At the r²SCAN level, SnPd2Ca (#166) shows an absorptive part of the interband relative permittivity at 0.5 eV of 7.3, an absorptive part of the interband relative permittivity at 0.75 eV of 4.9, an absorptive part of the interband relative permittivity at 1 eV of 8.5, an absorptive part of the interband relative permittivity at 1.25 eV of 5.5, an absorptive part of the interband relative permittivity at 1.5 eV of 3.9 and an absorptive part of the interband relative permittivity at 2 eV of 3.9.
At the r²SCAN level, GaCuMgCa (#12) shows a bare conduction-electron plasma energy Ep of 4.42 eV, a smallest eigenvalue of the unscreened plasma frequency tensor of 3.93 eV, a lowest bulk plasmon energy of 12.18 eV, a plasmonic FOM (−Re ε/Im ε) at 633 nm of 0.72, a solar absorptance of an opaque sample of 35 % and a daylight transmission at 10 nm thickness of 28 %.